DFT results

| Formula | Symmetry | System | Functional | Remark | Result |
|---|---|---|---|---|---|
| WMo | - | (001) film, about 10 Å thick ({211} on the underlying cubic axes), with V for the outermost W | r2SCAN | - | density of states within about 0.2 eV of the Fermi energy 0.814 states/eV per atom |
| Au5Ag | - | (100) film, about 14 Å thick ({111} on the underlying cubic axes), with Pt for the outermost Au | PBEsol | doubtful | density of states within about 0.2 eV of the Fermi energy 0.567 states/eV per atom |
| (0001)-oriented Zn3Li surface | P63/mmc | slab thickness = 6.4 Å | r2SCAN | - | density of states within about 0.2 eV of the Fermi energy 0.364 states/eV per atom |
| W2Mo | Cmme | (110) surface, 3.8 Å film | PBE | - | density of states within about 0.2 eV of the Fermi energy 1.051 states/eV per atom |
| (001)-oriented FeNi surface | Cccm | slab thickness = 8.7 Å | RPBE | - | density of states within about 0.2 eV of the Fermi energy 0.966 states/eV per atom; spin polarization around the Fermi energy -71.64 %; highest spin moment of any atom 3.078 μB |
| (0001)-oriented Co2Fe surface | P-3m1 | slab thickness = 12.1 Å | PBE+D2 | - | density of states within about 0.2 eV of the Fermi energy 1.205 states/eV per atom; spin polarization around the Fermi energy -68.05 %; highest spin moment of any atom 2.446 μB |
| (100)-oriented Fe2CsSiAs surface | I4mm | slab thickness = 5.5 Å | PBEsol | - | density of states within about 0.2 eV of the Fermi energy 0.480 states/eV per atom; spin polarization around the Fermi energy -11.04 %; highest spin moment of any atom 2.244 μB |
| (100)-oriented W4Ti surface | C2/m | slab thickness = 12.8 Å | PBEsol | - | density of states within about 0.2 eV of the Fermi energy 0.686 states/eV per atom |
| GaSb | I-4m2 | - | PBEsol | - | density of states within about 0.2 eV of the Fermi energy 0.385 states/eV per atom; ⟨vF⟩ 12.18 10⁵ m/s |
| ordered W0.5Mo0.5Si2 | - | (100)-oriented film, t_film ≈ 8 Å, surface ∥ parent {001}_tet, Al replacing the outermost Si | WC | - | density of states within about 0.2 eV of the Fermi energy 0.773 states/eV per atom |
| (11-20)-oriented PdTeSe surface | P3m1 | slab thickness = 5.9 Å | PBEsol | - | density of states within about 0.2 eV of the Fermi energy 0.300 states/eV per atom |
| (11-20)-oriented NbTiC2 surface | R-3m | slab thickness = 7.7 Å | PBEsol | - | density of states within about 0.2 eV of the Fermi energy 0.339 states/eV per atom |
| (100)-oriented NiCoHfSi2 surface | I-4m2 | slab thickness = 3.7 Å | PBE+rVV10L | - | density of states within about 0.2 eV of the Fermi energy 0.631 states/eV per atom |
| CoPt | - | (001) film, about 9 Å thick ({10-10} on the underlying hexagonal axes), with Rh for the outermost Pt | PW91 | - | density of states within about 0.2 eV of the Fermi energy 1.185 states/eV per atom; spin polarization around the Fermi energy -46.72 %; highest spin moment of any atom 1.947 μB |
| Co3PtPd2O6 | - | (100)-oriented film, thickness t ≈ 13 Å (ordered-cell indices) | r2SCAN | - | density of states within about 0.2 eV of the Fermi energy 0.382 states/eV per atom |
| AgFeAs | P4/nmm | (001) surface, 6.1 Å film | PBE | doubtful | density of states within about 0.2 eV of the Fermi energy 0.562 states/eV per atom |